Computed values

At the r2SCAN+rVV10 level, C32H30O8S2 (space group P-1) shows a main component Vzz of the EFG tensor at S of -27.2 ×10²¹ V/m², an electric field gradient asymmetry η at the sulfur nucleus of 0.62, an absolute value of the nuclear quadrupole coupling constant of sulfur of 45.6 MHz and a highest zero-field quadrupole resonance frequency of the S nuclei of 24.2 MHz.
According to DFT (r2SCAN), Zr10Bi3Sb3 (space group P-62m) has a main component Vzz of the EFG tensor at Bi of -25.2 ×10²¹ V/m², an electric field gradient asymmetry η at the bismuth nucleus of 0.26, an absolute value of the nuclear quadrupole coupling constant of bismuth of 258 MHz, a highest zero-field quadrupole resonance frequency of the Bi nuclei of 42.7 MHz, a main component Vzz of the EFG tensor at Sb of 10.1 ×10²¹ V/m² and an electric field gradient asymmetry η at the antimony nucleus of 0.66.
According to r2SCAN+rVV10, BiKrF7 (space group P21/c) has a main component Vzz of the EFG tensor at Bi of 23.1 ×10²¹ V/m², an electric field gradient asymmetry η at the bismuth nucleus of 0.18, an absolute value of the nuclear quadrupole coupling constant of bismuth of 236 MHz, a highest zero-field quadrupole resonance frequency of the Bi nuclei of 39.2 MHz, a main component Vzz of the EFG tensor at Kr of 168 ×10²¹ V/m² and an electric field gradient asymmetry η at the krypton nucleus of 0.01.
At the r2SCAN+rVV10 level, Cs3AgSe2 (space group R-3c) shows a main component Vzz of the EFG tensor at Se of 16.3 ×10²¹ V/m² and an electric field gradient asymmetry η at the selenium nucleus of 0.00.
At the DFT (r2SCAN) level, PuSi2 (space group P6/mmm) shows a main component Vzz of the EFG tensor at Si of -2.05 ×10²¹ V/m² and an electric field gradient asymmetry η at the silicon nucleus of 0.10.
According to r2SCAN+rVV10, C26H24CuN6O6 (space group P-1) has a main component Vzz of the EFG tensor at Cu of -7.82 ×10²¹ V/m², an electric field gradient asymmetry η at the copper nucleus of 0.23, an absolute value of the nuclear quadrupole coupling constant of copper of 41.6 MHz and a highest zero-field quadrupole resonance frequency of the Cu nuclei of 21.0 MHz.
At the DFT (r2SCAN) level, BiRuSbO6 (space group P-31c) shows a main component Vzz of the EFG tensor at Bi of -9.81 ×10²¹ V/m², an electric field gradient asymmetry η at the bismuth nucleus of 0.00, an absolute value of the nuclear quadrupole coupling constant of bismuth of 100 MHz, a highest zero-field quadrupole resonance frequency of the Bi nuclei of 16.7 MHz, a main component Vzz of the EFG tensor at Ru of -18.2 ×10²¹ V/m² and an electric field gradient asymmetry η at the ruthenium nucleus of 0.00.
According to r2SCAN+rVV10, K2LiTaSe4 (space group Fddd) has a main component Vzz of the EFG tensor at K of 0.74 ×10²¹ V/m², an electric field gradient asymmetry η at the potassium nucleus of 0.61, an absolute value of the nuclear quadrupole coupling constant of potassium of 1.08 MHz, a highest zero-field quadrupole resonance frequency of the K nuclei of 0.572 MHz, a main component Vzz of the EFG tensor at Li of -0.046 ×10²¹ V/m² and an electric field gradient asymmetry η at the lithium nucleus of 0.43.
According to r2SCAN+rVV10, PbSnGeBr6 (space group P42nm) has a main component Vzz of the EFG tensor at Pb of -4.84 ×10²¹ V/m², an electric field gradient asymmetry η at the lead nucleus of 0.59, a main component Vzz of the EFG tensor at Sn of -1.84 ×10²¹ V/m², an electric field gradient asymmetry η at the tin nucleus of 0.34, a main component Vzz of the EFG tensor at Ge of 0.85 ×10²¹ V/m² and an electric field gradient asymmetry η at the germanium nucleus of 0.72.
According to DFT (r2SCAN), Ba3Ca2Mg2Au4 (space group P-3m1) has a main component Vzz of the EFG tensor at Ca of 0.90 ×10²¹ V/m², an electric field gradient asymmetry η at the calcium nucleus of 0.00, an absolute value of the nuclear quadrupole coupling constant of calcium of 0.887 MHz, a highest zero-field quadrupole resonance frequency of the Ca nuclei of 0.190 MHz, a main component Vzz of the EFG tensor at Mg of 2.11 ×10²¹ V/m² and an electric field gradient asymmetry η at the magnesium nucleus of 0.00.
According to DFT (r2SCAN), SrAg5Se4 (space group Immm) has a main component Vzz of the EFG tensor at Sr of 0.51 ×10²¹ V/m², an electric field gradient asymmetry η at the strontium nucleus of 0.22, an absolute value of the nuclear quadrupole coupling constant of strontium of 3.74 MHz and a highest zero-field quadrupole resonance frequency of the Sr nuclei of 0.620 MHz.
According to DFT (r2SCAN), K3LiAuO4 (space group C2/c) has a main component Vzz of the EFG tensor at Li of -0.10 ×10²¹ V/m², an electric field gradient asymmetry η at the lithium nucleus of 0.93, an absolute value of the nuclear quadrupole coupling constant of lithium of 0.094 MHz and a highest zero-field quadrupole resonance frequency of the Li nuclei of 0.053 MHz.
According to r2SCAN+rVV10, SrCeAsP (space group R3m) has a main component Vzz of the EFG tensor at Sr of -2.03 ×10²¹ V/m², an electric field gradient asymmetry η at the strontium nucleus of 0.00, an absolute value of the nuclear quadrupole coupling constant of strontium of 15.0 MHz, a highest zero-field quadrupole resonance frequency of the Sr nuclei of 2.49 MHz, a main component Vzz of the EFG tensor at As of 1.50 ×10²¹ V/m² and an electric field gradient asymmetry η at the arsenic nucleus of 0.00.
At the DFT (r2SCAN) level, K2CaCeO4 (space group P2/m) shows a main component Vzz of the EFG tensor at Ca of 3.13 ×10²¹ V/m², an electric field gradient asymmetry η at the calcium nucleus of 0.29, an absolute value of the nuclear quadrupole coupling constant of calcium of 3.09 MHz, a highest zero-field quadrupole resonance frequency of the Ca nuclei of 0.656 MHz, a main component Vzz of the EFG tensor at Ce of 21.1 ×10²¹ V/m² and an electric field gradient asymmetry η at the cerium nucleus of 0.26.
According to DFT (r2SCAN), LaRhPO (space group P4/nmm) has a main component Vzz of the EFG tensor at P of -2.37 ×10²¹ V/m², an electric field gradient asymmetry η at the phosphorus nucleus of 0.00, a main component Vzz of the EFG tensor at O of 1.05 ×10²¹ V/m², an electric field gradient asymmetry η at the oxygen nucleus of 0.00, an absolute value of the nuclear quadrupole coupling constant of oxygen of 0.648 MHz and a highest zero-field quadrupole resonance frequency of the O nuclei of 0.194 MHz.
At the r2SCAN+rVV10 level, Cs2MgZnP2 (space group Ibam) shows a main component Vzz of the EFG tensor at P of -2.30 ×10²¹ V/m² and an electric field gradient asymmetry η at the phosphorus nucleus of 0.49.
According to r2SCAN+rVV10, Ag2AuGeTe4 (space group I-42m) has a main component Vzz of the EFG tensor at Ag of -3.25 ×10²¹ V/m², an electric field gradient asymmetry η at the silver nucleus of 0.00, a main component Vzz of the EFG tensor at Ge of -0.21 ×10²¹ V/m², an electric field gradient asymmetry η at the germanium nucleus of 0.00, an absolute value of the nuclear quadrupole coupling constant of germanium of 1.01 MHz and a highest zero-field quadrupole resonance frequency of the Ge nuclei of 0.168 MHz.
At the r2SCAN+U+rVV10 level, CsCu2PtCl8 (space group R-3) shows a main component Vzz of the EFG tensor at Cs of 8.86 ×10²¹ V/m², an electric field gradient asymmetry η at the cesium nucleus of 0.00, an absolute value of the nuclear quadrupole coupling constant of cesium of 0.735 MHz, a highest zero-field quadrupole resonance frequency of the Cs nuclei of 0.157 MHz, a main component Vzz of the EFG tensor at Cu of 8.88 ×10²¹ V/m² and an electric field gradient asymmetry η at the copper nucleus of 0.00.
At the DFT (r2SCAN) level, SrMnSbF (space group P4/nmm) shows a main component Vzz of the EFG tensor at Sr of 2.89 ×10²¹ V/m², an electric field gradient asymmetry η at the strontium nucleus of 0.00, an absolute value of the nuclear quadrupole coupling constant of strontium of 21.3 MHz, a highest zero-field quadrupole resonance frequency of the Sr nuclei of 3.55 MHz, a main component Vzz of the EFG tensor at Mn of 0.98 ×10²¹ V/m² and an electric field gradient asymmetry η at the manganese nucleus of 0.00.
According to DFT (r2SCAN), CaMgRh (space group P-62m) has a main component Vzz of the EFG tensor at Ca of -0.82 ×10²¹ V/m², an electric field gradient asymmetry η at the calcium nucleus of 0.81, an absolute value of the nuclear quadrupole coupling constant of calcium of 0.807 MHz, a highest zero-field quadrupole resonance frequency of the Ca nuclei of 0.161 MHz, a main component Vzz of the EFG tensor at Mg of -0.79 ×10²¹ V/m² and an electric field gradient asymmetry η at the magnesium nucleus of 0.12.
At the DFT (r2SCAN) level, NaAlH3 (space group Imm2) shows a main component Vzz of the EFG tensor at Na of 0.65 ×10²¹ V/m², an electric field gradient asymmetry η at the sodium nucleus of 0.05, an absolute value of the nuclear quadrupole coupling constant of sodium of 1.64 MHz, a highest zero-field quadrupole resonance frequency of the Na nuclei of 0.818 MHz, a main component Vzz of the EFG tensor at Al of -1.76 ×10²¹ V/m² and an electric field gradient asymmetry η at the aluminum nucleus of 0.71.
At the r2SCAN+rVV10 level, BaCrSe2 (space group P4/nmm) shows a main component Vzz of the EFG tensor at Ba of 1.89 ×10²¹ V/m², an electric field gradient asymmetry η at the barium nucleus of 0.00, an absolute value of the nuclear quadrupole coupling constant of barium of 10.8 MHz, a highest zero-field quadrupole resonance frequency of the Ba nuclei of 5.39 MHz, a main component Vzz of the EFG tensor at Cr of -3.21 ×10²¹ V/m² and an electric field gradient asymmetry η at the chromium nucleus of 0.00.
At the DFT (r2SCAN) level, Hf3Cu2Zn3 (space group P-62m) shows a main component Vzz of the EFG tensor at Hf of 20.6 ×10²¹ V/m², an electric field gradient asymmetry η at the hafnium nucleus of 0.57, an absolute value of the nuclear quadrupole coupling constant of hafnium of 1677 MHz, a highest zero-field quadrupole resonance frequency of the Hf nuclei of 347 MHz, a main component Vzz of the EFG tensor at Cu of 0.10 ×10²¹ V/m² and an electric field gradient asymmetry η at the copper nucleus of 0.00.
At the DFT (r2SCAN) level, YRh2Pd3 (space group Cmmm) shows a main component Vzz of the EFG tensor at Y of 7.47 ×10²¹ V/m², an electric field gradient asymmetry η at the yttrium nucleus of 0.16, a main component Vzz of the EFG tensor at Rh of 3.80 ×10²¹ V/m² and an electric field gradient asymmetry η at the rhodium nucleus of 0.66.